First-principles data

Within HSE, an O_F center in scheelite-type lithium scandium tetrafluoride (substituted fraction x = 1/16) is found to have a calculated gap between the highest occupied and lowest unoccupied levels of 4.129 eV, a total spin magnetic moment of the cell of 1 Bohr magnetons and a largest local magnetic moment (spin contribution) of 0.835 Bohr magnetons.
Within GGA-PBEsol, an Ag_In center in tetragonal Y2ZrInC (P4/mmm, no. 123) (substituted fraction x = 1/6) is found to have a substitution energy E_sub of 1.5 eV.
Within PET-OMat-S (machine-learned potential), rhombohedral La2RhSe (R-3m, no. 166) is found to have an arithmetic mean of the Voigt and Reuss shear moduli of 25.85 GPa, a Hill Young's modulus EH of 68.03 GPa, an elastic constant C11 of 93.35 GPa, an elastic constant C12 of 36.55 GPa, an elastic constant C13 of 47.86 GPa and an elastic constant C33 of 106.5 GPa.
Within LAK, the (101) surface of La2Pd2O5 (P42/m) (8.5 Å film) is found to have a conduction band minimum below the vacuum level of 3.7 eV.
Within PET-OMAD-S (machine-learned potential), Ni3CdO7 (R-3) is found to have an arithmetic mean of the Voigt and Reuss shear moduli of 32.07 GPa, a Hill Young's modulus EH of 87.25 GPa, an elastic constant C11 of 246.8 GPa, an elastic constant C12 of 80.71 GPa, an elastic constant C13 of 61.41 GPa and an elastic constant C33 of 112.7 GPa.
Br substituting for Te in Y5Te (P4/mmm) (1 in 4) was studied in optB88-vdW (remark: doubtful: it includes the strain energy of another functional's geometry), where its substitution energy E_sub equals 0.2 eV.
Within LAK, a Si_Ti center in tetragonal Sn2TiO4 (P42/mbc, no. 135) (substituted fraction x = 1/4) (remark: doubtful: it includes the strain energy of another functional's geometry) is found to have a substitution energy E_sub of 2.6 eV.
Within r²SCAN, monoclinic Ag2SiTe3 (Cc, no. 9) is found to have a V/N of 30 A^3/atom.
The (0001) face of trigonal Pt2NiCu9 (P-3m1, no. 164) (t_film = 18.8 Å) was studied in LDA (remark: doubtful: it includes the strain energy of another functional's geometry), where its surface energy γ equals 2.1 J/m2.
The (010) face of monoclinic Ru3CoNi2 (Cm, no. 8) (t_film = 7.8 Å) was studied in r²SCAN (remark: doubtful), where its work function Φ equals 4.5 eV.
A Ge_B center (site 3 of 5) in triclinic GaB5P6 (P1, no. 1) (substituted fraction x = 1/10) was studied in r²SCAN, where its unit-cell edge length a equals 3.328 Å, its cell length b equals 5.489 Å, its c lattice constant equals 9.060 Å, its average bond length at the dopant site (4 nearest neighbors) equals 2.273 Å and its relative change in volume per atom equals 4.661 %.
monoclinic NbVSb4 (Cm, no. 8) was studied in r²SCAN, where its density of states N(E) averaged over approximately EF ± 0.2 eV equals 0.189 states/eV per atom.
A Cd_Na center in triclinic Na2Ba2UO2S4 (P-1, no. 2) (x_Cd = 16.7%) was studied in GGA-PBEsol, where its calculated largest spacing between adjacent energy levels near the Fermi level equals 1.429 eV and its calculated gap between the highest occupied and lowest unoccupied levels equals 0.000 eV.
Within WC, orthorhombic Y2LuAu5 (Amm2, no. 38) is found to have a density of states N(E) averaged over approximately EF ± 0.4 eV of 0.547 states/eV per atom.
A nanosheet of orthorhombic OsOCl2 (Immm, no. 71) (layer count 3) was studied in r2SCAN+D3(BJ) (remark: doubtful), where its work function Φ equals 5.2 eV.
Within r²SCAN, a neutral Au-on-Y antisite (next to 4 Al and 3 Au) in Y4Au3Al (Pmm2) (32-atom cell) is found to have a density of states N(E) averaged over approximately EF ± 0.4 eV of 0.725 states/eV per atom.